Crystal  Symmetry  System  Method  Remark  Result
AuGaSTe  Cc  -  PET-MAD-S 1.6 (machine-learned potential)  -  B0 24 GPa
Cu2NCl  P-6m2  -  SevenNet-l3i5 (machine-learned potential)  doubtful: it includes the strain energy of another functional's geometry  enthalpy of formation 0.51 eV per atom
Sb3GaN4  P3m1  -  r2SCAN meta-GGA  -  computed electronic band gap 0.56 eV
MgAg2SiOSe3  Cm  -  HSE06 hybrid DFT  -  computed minimum direct band gap 1.348 eV
Ge5Se2I6  C2/m  -  r2SCAN+rVV10  -  electron effective mass m* 0.41 m_0
Mo16AgAu  C2/m  +1.6% uniaxial strain along [100], other dimensions held  HSE12  -  electronic DOS in a window of about ±0.4 eV centered on the Fermi energy 0.601 states/eV per atom
Ca2Co3Cd  R-3m  -  DFT-LDA  -  minimum optical phonon frequency ω_min at the Γ point (imaginary modes negative) 86.59 cm⁻¹
Hf3Zr3GaBi2  P-62m  -  WC  doubtful: it includes the strain energy of another functional's geometry  enthalpy of formation -0.44 eV per atom
Hf4AuCu2Ga  R-3m  -  DFT (PBEsol)  -  electronic DOS in a window of about ±0.2 eV centered on the Fermi energy 0.902 states/eV per atom; Hill shear modulus 28.29 GPa; E_VRH 79.65 GPa; single-crystal elastic constant C11 196.2 GPa; single-crystal elastic constant C12 127.7 GPa; single-crystal elastic constant C13 108.0 GPa
Sr4MgTe5  I4/mmm  -  DD-r2SCANH  -  computed minimum direct band gap 2.664 eV
Cs3AuGe4  Pmmn  +2.4% biaxial strain in the (001) plane, other dimensions held  r2SCAN meta-GGA  -  strain-induced change in total energy 3.660 meV atom⁻¹; half-trace of the in-plane stress tensor (compression negative) 0.758 GPa
litharge (PbO)  -  +2.25% shear strain between [100] and [001]  r2SCAN+rVV10  -  electron effective mass m* 0.33 m_0